{"formula": "amorphous TiO2 film surface with an areal OH density of 4.1/nm²", "case": "reaction O-[C5H13O2Si]* + HfCl4 → O-HfCl3* + [C5H13O2Si]Cl* at a full inhibitor layer of trimethoxy(propyl)silane (bound by Si(nPr)(OMe)3 + H* → SiC5H13O2* + CH4O; 2.0 per nm²), 1.46 nm² periodic slab, gas held at 10 Pa", "xc": "transition-state theory on optB88-vdW//r²SCAN+rVV10", "remark": "not checked against measurements; from a constrained structure, not a true saddle; one patch of a glass that a learned potential made; the product can fall back, so it assumes a further step that takes 1 s; the top may be a constrained point on the way into the layer; with estimated vibrations", "log₁₀ of the net reaction rate per surface site (s⁻¹) at 150 °C, side reactions ignored": -8.7, "log₁₀ of the net reaction rate per surface site (s⁻¹) at 250 °C, side reactions ignored": -8.2, "log₁₀ of the net reaction rate per surface site (s⁻¹) at 350 °C, side reactions ignored": -9.2}
{"formula": "silver at the Σ7 (321)[-111] symmetric tilt grain boundary in fcc copper", "case": "Cu substitutional site, 3.0 Å off the boundary plane, 1 solute/0.96 nm²", "xc": "DFT-r2SCAN", "remark": "this method missed its lab check", "segregation energy from substitutional solution in bulk copper (negative when the solute is bound) [eV]": -0.16}
{"formula": "Sb + Ta system (two neutral atoms in free space)", "case": "lowest state found, classical two-body scattering using the repulsive portion of V(R), COM collision energy", "xc": "scalar-relativistic PBE0", "remark": "not checked against measurements", "transport cross section at 100 eV [Å²]": 5.64, "transport cross section at 300 eV [Å²]": 3.63, "transport cross section at 1000 eV [Å²]": 2.07, "transport cross section at 3000 eV [Å²]": 1.17}
{"formula": "the a fault with a vector of about [0.35 -0.38 0.46], which began as the antiphase boundary on (2 3 1) with displacement vector 1/2[1 -1 1] in CsCl-type NiAl", "xc": "r²SCAN + Landauer transport", "remark": "this method missed its lab check on pure metals' clean boundaries; it slid to another displacement vector as it relaxed", "specific resistance [fΩ m²]": 0.238, "R̄ [%]": 20.0, "areal Landauer conductance [×10¹⁵ S/m²]": 0.8365}
{"formula": "β-Si3N4(0001) (NH2: 6.0 nm⁻², NH: 6.0 nm⁻²)", "case": "band of the wag of NH2 bonded to two Si (one mode per cell) at the reacting site before the step N-MoF5* + NH3 → N-MoF4(NH2)* + HF (earlier: MoF6 binds at N-H and loses F as HF; one surface proton had also moved), cell area 1.5 nm²", "xc": "DFT-PBEsol", "remark": "not checked against measurements", "integrated IR absorption intensity per cell, polarised along the surface normal [km/mol]": 9.3}
{"formula": "aqueous conversion of [MoO3Cl]⁻ (tetrahedral, singlet) to [MoO2Cl(OH)2]⁻ (trigonal bipyramidal, singlet)", "case": "stoichiometry completed with H₂O(l)", "xc": "ωB97M-V/SMD//B3LYP-D4 with no outer waters", "remark": "not checked against measurements", "standard Gibbs free energy change at 25 °C [kJ mol⁻¹]": 17.5}
{"formula": "amorphous SiO2 surface at a coverage of 4.1 Si-CH3 groups per nm²", "case": "surface Si atom (bonded to 4 O; 2.2 Å below the adsorbate-free surface's top heavy atom) beside reacted acetylacetone (enol) (turned into C6H11O2 (with CH3 from the slab, on Si)), θ = 0.69 nm⁻²", "xc": "r²SCAN ΔSCF on r²SCAN+rVV10 geometries", "remark": "its lab check passed, but had no case like this; one small patch, and a learned potential made the glass; other products may be lower", "Si 2p3/2 BE (vs. E_vac of the adsorbate-free surface, one-point calibration to experiment) [eV]": 107.93, "Si 2p3/2 core-level shift with respect to the substrate line [eV]": -0.16, "ΔBE_initial(Si 2p3/2) vs. substrate peak [eV]": -0.25, "final-state (screening) contribution to the Si 2p3/2 binding energy shift from the substrate line [eV]": 0.09}
{"formula": "[SnCl4(OH)2]2− in water", "case": "octahedral structure, 2S + 1 = 1", "xc": "ωB97M-V/SMD//B3LYP-D4 with 12 explicit outer waters", "net intrinsic atomic orbital charge of the outer-sphere water molecules [e]": -0.38}
{"formula": "the reaction CH2NH2* → CH2* + NH2* on Mo(321)", "xc": "rev-vdW-DF2", "remark": "not checked against measurements", "reaction energy with each species adsorbed separately [eV]": -1.13}
{"formula": "bare Ru(0001)", "case": "reaction SiMe3(NHSiMe3) → SiMe3* + NHSiMe3* (SiMe3(NHSiMe3) = hexamethyldisilazane), 1.01 nm² cell", "xc": "RPBE//r²SCAN+rVV10", "remark": "r2SCAN+rVV10 missed its lab check on barriers; from a constrained structure, not a true saddle", "transition-state energy relative to the adsorbed state [eV]": 1.30, "saddle-point energy relative to the isolated reactants [eV]": 2.12}
{"formula": "freestanding (100)-oriented monoclinic HfO2 (P21/c) thin film with a thickness of 6 cation layers", "case": "after replacement of 1 O with 1 NH per 27 Å² on each of the two surfaces", "xc": "r²SCAN+rVV10", "remark": "not checked against measurements", "effective coordination number (ECoN) of cation layer 1, counted from the surface (average of the two surfaces)": 5.6, "effective coordination number (ECoN) of cation layer 2, counted from the surface (average of the two surfaces)": 6.5, "effective coordination number (ECoN) of cation layer 3, counted from the surface (average of the two surfaces)": 6.8}
{"formula": "anatase TiO2 with 3 Sn for Ti in 8 formula units", "case": "one quasi-random cell, stress-free, space group P2", "xc": "r²SCAN+rVV10", "remark": "not checked against measurements", "mean tin–ligand distance [Å]": 2.043, "shortest Sn bond length [Å]": 2.030, "effective coordination number of Sn": 6, "maximum atomic displacement of Sn relative to its ideal position [Å]": 0.04, "mean titanium–ligand distance [Å]": 1.955, "shortest Ti bond length [Å]": 1.893}
{"formula": "Co + Os system (two neutral atoms in free space)", "case": "lowest electronic state found, relative to the separated-atom limit", "xc": "scalar-relativistic Hartree-Fock", "remark": "not checked against measurements; lacks spin-orbit coupling, which matters here", "E_int at R = 1.6 Å [eV]": 12.22, "E_int at R = 1.8 Å [eV]": 5.236, "E_int at R = 2 Å [eV]": 2.007}
{"formula": "reaction cyclo[CH2CH2CHCHCH]* → CpH* + H* on Ni/Si-terminated NiSi(010) (axes b < a < c)", "xc": "rev-vdW-DF2", "C-H bond length in the transition state (breaking bond) [Å]": 1.46, "modulus of the imaginary harmonic frequency of the transition structure on a rigid slab [cm^-1]": 780, "total net Bader charge of the adsorbed species in the TS geometry [e]": -1.28, "ZPE(TS) − ZPE(reactant state) [eV]": -0.13}
{"formula": "Nb5Se4", "sg": "I4/m", "case": "r2SCAN-optimized geometry", "xc": "HSE06 + Boltzmann transport with a constant mean free path", "remark": "not checked against measurements", "orbital magnetoresistance with the field perpendicular to the current (three-axis average, field × mean free path = 100 T nm) [%]": 2.6, "orbital magnetoresistance with the field perpendicular to the current (three-axis average, field × mean free path = 1000 T nm) [%]": 61, "longitudinal orbital magnetoresistance Δρ/ρ at Bℓ = 100 T nm, averaged over three axes [%]": 1.4, "longitudinal orbital magnetoresistance Δρ/ρ at Bℓ = 1000 T nm, averaged over three axes [%]": 23}
{"formula": "the reaction SiClCH3* → CH3* + SiCl* on Co(0001)", "xc": "r²SCAN+rVV10//rev-vdW-DF2", "remark": "not checked against measurements", "reaction energy with each species adsorbed separately [eV]": 0.26}
{"formula": "bare Rh(111)", "case": "O atom (in C4O4W; bonded to C, and to Rh of the surface) of reacted W(CO)6 (split into C4O4W (on Rh) and 2 × CO (on Rh)), coverage 1.01 per nm²", "xc": "r²SCAN+rVV10", "remark": "other products may be lower", "oxygen–carbon bond length [Å]": 1.21, "r(O_ads–Rh_surf) [Å]": 2.18, "z coordinate relative to the highest non-hydrogen atom of the slab without adsorbate [Å]": 2.1}
{"formula": "PtCl(CO)2(ads) → PtCl(CO)(ads) + CO(ads) on PtSi(011) with Si termination, axes b < a < c", "xc": "r²SCAN+rVV10//rev-vdW-DF2", "remark": "the same calculation in rev-vdW-DF2 missed its lab check; a bond is so stretched that an adsorbate may be little more than its pieces; the barrier may be too low, as DFT didn't follow the whole path", "Ea from the adsorbed reactant [eV]": 0.53}
{"formula": "4H-silicon carbide", "case": "point defect Fe_{i}, 4H polytype, charge 0, spin 1, about C3v symmetry, nucleus: Fe with 4 C at 1.83 to 2.05 Å and 6 Si at 2.21 to 2.33 Å, part of the defect and with the most spin", "xc": "DFT-HSE06", "remark": "transition-metal guests' couplings missed their lab check; the orbital term is left out, and may be large", "⁵⁷Fe hyperfine principal value of smallest magnitude [MHz]": -5.71, "⁵⁷Fe hyperfine coupling constant A2 (principal values A1, A2, A3 in order of magnitude) [MHz]": -16.8, "largest-magnitude principal component of A(⁵⁷Fe) [MHz]": -16.8, "core-polarization contribution to the ⁵⁷Fe isotropic hyperfine coupling constant [MHz]": -26.4}
{"formula": "silicon", "case": "Se_{Si}–Sb_{Si} complex, spin magnetic moments of 0 and 1 μB in charge states +1 and 0, respectively", "xc": "HISS", "remark": "it has rearranged away from the named sites; such values missed their lab check", "emission FWHM at 0 K for hole capture in charge state 0 [eV]": 0.08}
{"formula": "Si–N scission reaction between F⁻ and a water-solvated silicon nitride cluster (Si(NH2)2(OH)-NH2)", "case": "3 additional explicit H₂O, etchant at 1 mol L⁻¹, associative reaction path", "xc": "ωB97M-V/C-PCM//B3LYP-D4", "remark": "this method missed its lab check", "Gibbs free energy change from the separated reactants to the product complex at 25 °C [kJ mol⁻¹]": -1.7}
{"formula": "a free-standing (001) film of 6 cation layers cut from tetragonal (P42/nmc) ZrO2", "case": "indexed on a 3.6 × 3.6 × 5.2 Å cell, bare", "xc": "r²SCAN+rVV10", "remark": "not checked against measurements", "⟨q_Bader⟩ of cations in cation layer 1 (surface layer = 1, average of both faces) [e]": 2.60, "⟨q_Bader⟩ of cations in cation layer 2 (surface layer = 1, average of both faces) [e]": 2.67, "⟨q_Bader⟩ of cations in cation layer 3 (surface layer = 1, average of both faces) [e]": 2.68}
{"formula": "surface reaction CH2CHCH2* + O* ⟶ CH2CHCH* + OH* on the Ir(211) slab", "xc": "harmonic transition-state theory on RPBE//rev-vdW-DF2", "log₁₀(k1/s⁻¹), forward step, per site with θ = 1 for each adsorbed reactant, T = 200 °C": -4.2, "log₁₀(k1/s⁻¹), forward step, per site with θ = 1 for each adsorbed reactant, T = 300 °C": -1.2, "log₁₀(k1/s⁻¹), forward step, per site with θ = 1 for each adsorbed reactant, T = 400 °C": 0.9, "log10 of the site-normalized backward rate constant in s⁻¹ at unit coverages, 300 °C": 2.1}
{"formula": "bare TiN (100) substrate", "case": "N atom (in C2H6N; bonded to 2 C, and to Ti of the surface) of the adsorbed product of the step Hf(NMe2)4 → Hf(NMe2)3* + NMe2*, θ = 0.86 nm⁻²", "xc": "RPBE ΔSCF on r²SCAN+rVV10 geometries", "remark": "its lab check passed, but had no case like this; the program warned about the relaxation's electronic state; the product may have lower forms; the hole is probably overscreened in this small cell", "N 1s XPS peak position on a Fermi-referenced binding-energy scale calibrated with one measured line [eV]": 397.96, "N 1s core-level shift with respect to the substrate line [eV]": 0.74}